Simulation summary

At the r2SCAN+rVV10 level, ordered Mg0.25Zn0.75S (space group P-43m) shows an incompressibility of 75 GPa. At the r2SCAN+rVV10 level, KCuSe (space group Pnma) shows an incompressibility of 28 GPa. According to r2SCAN, Mn2Fe6GeAs7 (space group Pm) has an incompressibility of 80 GPa. At the r2SCAN level, Li3SbTe3 (space group Pna21) shows an incompressibility of 15 GPa. At the r2SCAN level, Ni9SiB2 (space group Pnma) shows an incompressibility of 231 GPa. According to r2SCAN, half-Heusler TiPtGe (space group F-43m) has an incompressibility of 167 GPa. At the r2SCAN level, LiPrCo26Ni14Al4B12 (space group R3m) shows an incompressibility of 210 GPa. At the r2SCAN level, Ta3C2 (space group R3m) shows an incompressibility of 285 GPa. At the PBEsol level, NiRhAl2 (space group Fm-3m) shows an incompressibility of 190 GPa. At the r2SCAN level, Hf2NbSi2 (space group P4/mbm) shows an incompressibility of 168 GPa. At the r2SCAN+rVV10 level, EuSc22HfTe12Se24 (space group Pmm2) shows an incompressibility of 48 GPa. According to r2SCAN, Tl3Ta3O10 (space group I41/amd) has an incompressibility of 157 GPa. According to r2SCAN, AcPtPb (space group P-62m) has an incompressibility of 82 GPa. According to r2SCAN+rVV10, RbCu2I3 (space group Pnma) has an incompressibility of 18 GPa. At the r2SCAN+U level, RhTaVO6 (space group P42nm) shows an incompressibility of 255 GPa. According to r2SCAN+rVV10, Mg2Cd2TeSe3 (space group C2) has an incompressibility of 49 GPa. At the r2SCAN level, Ac3GeS2 (space group C2/c) shows an incompressibility of 65 GPa. According to r2SCAN, Gd4Bi2O9 (space group I4/m) has an incompressibility of 84 GPa. According to r2SCAN, SrZn2Si2 (space group I4/mmm) has an incompressibility of 72 GPa. At the r2SCAN level, Ca2ZrO2 (space group P4/nmm) shows an incompressibility of 107 GPa. At the r2SCAN level, ScZrC (space group P4/nmm) shows an incompressibility of 124 GPa. At the r2SCAN level, Ho2ScOsB8 (space group Pmc21) shows an incompressibility of 208 GPa. At the PBEsol level, Sc3Co4Sn (space group R-3m) shows an incompressibility of 143 GPa. At the r2SCAN level, Ti2Ir4CuGa (space group P4/mmm) shows an incompressibility of 256 GPa.